[PBEsol] CaIrCuZn (R3m, rhombohedral): density of states within about 0.2 eV of the Fermi level = 0.433 states/eV per atom, mean Fermi velocity = 5.169 10⁵ m/s, shear modulus (Hill average) = 31.85 GPa, Young's modulus (Hill average) = 83.02 GPa, elastic constant C11 = 183.6 GPa, elastic constant C12 = 84.35 GPa
[r²SCAN+rVV10] Y2Ni2Ga (Immm, orthorhombic), +1.5% equibiaxial strain in (001), other strain components zero: density of states within about 0.2 eV of the Fermi level = 0.627 states/eV per atom, energy relative to the unstrained cell = 5.830 meV/atom, mean in-plane stress, positive in tension = 3.312 GPa